First-principles data

r2SCAN meta-GGA gives Cu₃HoO₈Pb₂Sr₂ (P2₁/c) an electron density-of-states effective mass of 1.5 m₀, an effective density of states for electrons at room temperature of 4.6e+19 cm⁻³, an E(next same-spin CB) − E(lowest CB) of 0.00 eV, a hole eff. mass of 0.61 m₀, a density-of-states mass m_d* for holes of 2.2 m₀ and a hole effective density of states (Nv) at room temperature of 8.3e+19 cm⁻³. r2SCAN meta-GGA gives MnO₆PtSr (P312) a slope of E_g versus pressure of -4.3 meV/GPa, a calculated V(dE_g/dV) of 0.41 eV, a calculated dE_g^dir/d ln V of -0.67 eV, a d(log moment)/d(log volume) of 0.46 and a bulk modulus −V(∂P/∂V) of 96.6 GPa. r2SCAN meta-GGA predicts that Ni₃RhY₄ (Pmm2) has an yttrium 4d density of states at the Fermi energy per eV per yttrium atom of 0.70, a nickel 3d density of states at the Fermi energy per eV per nickel atom of 0.40 and a rhodium 4d density of states at the Fermi energy per eV per rhodium atom of 0.28. GW (G0W0@r²SCAN) predicts that AlCsH₄ (Pnma) has a calculated minimum direct energy gap of 8.23 eV, a QP weight at the VBM of 0.79, a Z_CBM of 0.85, a calculated E_g (with SOC) of 8.17 eV and a calculated direct gap E_g,dir with spin-orbit coupling included of 8.23 eV. HSE06 hybrid DFT predicts that As₂CaCuY (P6₃mc) has a calculated bandgap of 0.28 eV. r2SCAN meta-GGA predicts that IrNi₄Pt₄ (I4/mmm) has a density of states at the Fermi level of 0.90 per eV per atom. r2SCAN meta-GGA predicts that CuMg₂Pd₃ (P3̄m1) has a Drude plasma energy ħΩ_p of 4.73 eV, an RMS Fermi velocity of 6.17 ×10⁵ m/s, a resistivity–mean free path product (ρλ) of 16.1 ×10⁻¹⁶ Ω m², a min. plasma freq. of 3.88 eV, a maximum plasma frequency of 5.10 eV and a ρλ product along the best axis of 14.4 ×10⁻¹⁶ Ω m². r²SCAN+U gives AsO₆V₂ (P2₁2₁2₁) a shortest V–O bond length of 1.65 Å and a shortest As–O bond length of 1.67 Å. r2SCAN meta-GGA gives As₄Fe₃V (Pm) a V_zz(V) of -2.35 ×10²¹ V/m², an EFG asymmetry parameter η at the V site of 0.86, an unsigned quadrupole coupling constant (QCC) of V of 2.96 MHz and a highest ν_NQR(V) of 0.584 MHz. r²SCAN+U gives CoCuNaO₄ (P2/m) a mean atoms-in-molecules (AIM) basin volume for Na of 8.3 Å3, a mean atoms-in-molecules (AIM) basin volume for Cu of 7.1 Å3, a mean atoms-in-molecules (AIM) basin volume for Co of 7.1 Å3 and a mean atoms-in-molecules (AIM) basin volume for O of 13.1 Å3. r²SCAN+SOC predicts that Br₂Cl₂Si (C2/c) has a VB spin splitting of 0.00 meV, a valence-band spin-splitting coefficient α of 0.00 eV Å, a magnitude of the conduction-band spin splitting of 0.00 meV and a conduction-band spin-splitting constant α of 0.00 eV Å. r2SCAN meta-GGA gives AsLaO₃ (P2₁/c) an electron effective mass of 1.40 m₀. r2SCAN meta-GGA predicts that Na2Mg2(SO4)3 (C2/c) has a mean atomic volume of 12.5 Å^3/atom. r²SCAN+U predicts that BaO₆PuSc (P3̄1c) has an absolute value of the spin moment μ_S at the Pu site (SOC included) of 1.13 μB and a net spin magnetisation including spin-orbit coupling of 0.96 μB per formula unit. r2SCAN meta-GGA predicts that Hf₂IrSi₂ (Immm) has a Drude plasma energy ħΩ_p of 3.87 eV, an RMS Fermi velocity of 4.22 ×10⁵ m/s, a resistivity–mean free path product (ρλ) of 15.0 ×10⁻¹⁶ Ω m², a min. plasma freq. of 2.98 eV, a maximum plasma frequency of 4.86 eV and a ρλ product along the best axis of 9.97 ×10⁻¹⁶ Ω m². r²SCAN+rVV10 predicts that CsSrSbSe4 (P21/m) has a selenium 4p band centre (filled states only, valence band top at zero) of -1.54 eV.